Calculated properties

Calculations on Nb8Ag intermetallic in #139 (ε_biax = -0.5% in the (001) plane) with DFT-PBEsol yield a DOS within ~0.2 eV of EF of 0.948 states/eV per atom, an E_strain of 0.657 meV per atom and a mean in-plane stress (negative in compression) of -1.288 GPa.
Calculations on vanadium platinum germanide (VPtGe) in #11 with DFT-PBEsol yield a DOS within ~0.2 eV of EF of 0.515 states/eV per atom.
With DFT-HSE06, we obtain for CaZrPt2 intermetallic in #123 (remark: doubtful) a DOS within ~0.2 eV of EF of 0.448 states/eV per atom and a mean Fermi velocity ⟨vF⟩ of 6.139 10⁵ m/s.
With DFT-r2SCAN, we obtain for TiV6Ga in Amm2 (on the lattice of TiNb6Ga) a DOS within ~0.2 eV of EF of 1.420 states/eV per atom.
With DFT-PBEsol, we obtain for Al4Se3S2 in #12 (at the lattice parameters of In4Se3S2) a DOS within ~0.2 eV of EF of 0.272 states/eV per atom.
With HSE06+D3(BJ), we obtain for NbMoSe3Te in #156 a DOS within ~0.2 eV of EF of 0.367 states/eV per atom.
With DFT-PBEsol, we obtain for TaVMoRu intermetallic in #99 a DOS within ~0.2 eV of EF of 0.463 states/eV per atom, a mean Fermi velocity ⟨vF⟩ of 3.751 10⁵ m/s, a G_VRH of 108.1 GPa, a Young's modulus (Voigt–Reuss–Hill average) of 284.5 GPa, a C11 of 448.5 GPa and a C12 of 160.0 GPa.
Calculations on gamma-Nb4N3 in I4/mmm with DFT-HSE06 yield a DOS within ~0.2 eV of EF of 0.291 states/eV per atom.
Calculations on MoCu3 intermetallic in #59 (at the lattice parameters of MoNi3) with DFT-r2SCAN yield a DOS within ~0.2 eV of EF of 0.792 states/eV per atom.
With AM05, we obtain for CaPd2Ag4 intermetallic in #139 a DOS within ~0.2 eV of EF of 0.328 states/eV per atom.
With DFT (LDA), we obtain for HfZrSe2Te2 in P-3m1 (+0.5% biaxial strain in the (0001) plane) a DOS within ~0.2 eV of EF of 0.254 states/eV per atom.
Calculations on Sc3CuGaAl2Ge2 in #38 with DFT-HSE06 yield a DOS within ~0.2 eV of EF of 0.379 states/eV per atom.
With DFT-PBEsol, we obtain for ordered YScSe1.5S0.5 in #6 (ε_biax = -3% in the (001) plane) a DOS within ~0.2 eV of EF of 0.273 states/eV per atom, an E_strain of 17.41 meV per atom and a mean in-plane stress (negative in compression) of -4.573 GPa.
Calculations on Ti2Nb3 in R-3m with DFT (LDA) yield a DOS within ~0.2 eV of EF of 1.518 states/eV per atom.
Calculations on ordered CdSn0.5Si0.5Bi2 in #121 with DFT (LDA) yield a DOS within ~0.2 eV of EF of 0.234 states/eV per atom.
With MS2, we obtain for titanium niobium germanide (TiNbGe) in #189 a DOS within ~0.2 eV of EF of 0.683 states/eV per atom.